| Crystal | Case | Functional | Mean Born effective charge of Ba [e] | Mean Born effective charge of Hf [e] | Mean Born effective charge of Zr [e] | Mean Born effective charge of O [e] |
|---|---|---|---|---|---|---|
| monoclinic Hf0.5Zr0.5O2, space group P21/c, doped with barium (6.25% of cation sites) and containing 3.12% compensating oxygen vacancies | Hf15Zr15Ba2O62 SQS supercell, one configuration, matched to the polar phase's (111) plane at 0% biaxial strain, own lowest-energy orientation | r2SCAN+rVV10 | 2.88 | 5.20 | 5.23 | -2.62 |